Simulation summary

1. a-InGaZnO₄ (cooling rate 3 K/ps), Zn atom (neighbours O at 1.91, 1.92 and 1.96 Å; nearest metal In at 2.81 Å; 2.18 Å from the defect) at an O vacancy (charge +1; the missing O was bonded to 1 In, 1 Ga and 1 Zn; nearest metals In at 1.8 Å, Ga at 2.2 Å, Zn at 2.2 Å, Zn at 2.8 Å and Ga at 3.0 Å): r²SCAN (remark: a learned potential made the glass; it may ionize in a larger cell; this form is never the stable one in HSE06) atomic s spin population ρ_s in the PAW sphere 0.027 electrons, atomic p spin population (PAW sphere) 0.030 electrons, n_d↑ − n_d↓ in the atom's PAW sphere 0.013 electrons